Calculated properties

r²SCAN on r²SCAN+rVV10 geometries predicts that a surface Hf atom (bonded to 6 O, and to O of the adsorbate; 1.9 Å below the adsorbate-free surface's top heavy atom) beside reacted hexafluoroacetylacetone (enol) (split into C5HF6O2 (on Hf) and H (on O)) on hydroxylated monoclinic HfO2(-111), with 2.3 terminal OH, 2.3 bridging OH and 2.3 H2O per nm² (coverage 0.76 per nm²) (remark: other products may be lower) has a ground-state partial charge on Hf from Bader analysis of 2.70 e and a Bader charge on core-ionised Hf, counting the hole's positive charge of 2.85 e.